formula  symmetry  case  measured  method  remark  IP [eV]
zinc telluride (11-20)  P6₄22  9.2 Å slab  ZnTe (cubic): ionisation energy = 5.76 eV (298 K, photoelectric threshold)  HISS  -  5.42
CaP₂Zr  -  (11-20) film, roughly 9 angstroms thick, using the ordered phase's crystallographic axes  -  r²SCAN  -  3.99
cesium hexafluoroaurate (11-20)  R-3m  16.1 Å slab  -  PBEsol+D3  -  8.56
ordered In₀.₂Ga₀.₄Al₀.₄P (100)  I-4m2  7.8 Å slab  -  PBEsol  -  5.34
wolframite indium niobate (001)  -  5.1 Å slab  -  optB86b-vdW  -  7.09
AsF₂OSbSr₂Ti₂ (100)  I4mm  8.1 Å slab  -  HISS+SOC  doubtful: this k-mesh is coarse for a metal  2.52
ordered Hg₀.₄Zn₀.₆S₀.₈Se₀.₂ (010)  Cm  7.9 Å slab  -  HISS  -  6.78
wurtsalt ZnZrN2  P3m1  (11-20) surface, 6.5 Å film  -  HISS  -  5.25
ordered Sc₀.₄In₀.₄Ga₀.₂N (010)  Immm  9.1 Å slab  -  PBEsol  -  4.26
Ba₂N₂Ni (001)  I4/mmm  12.6 Å slab  -  r²SCAN  -  1.59
Pb2Sn2S3Se  P4mm  (110) surface, 11.7 Å film  -  r²SCAN  -  4.48
aluminum niobate (100)  I4₁md  9.7 Å slab  -  vdW-DF2  -  7.73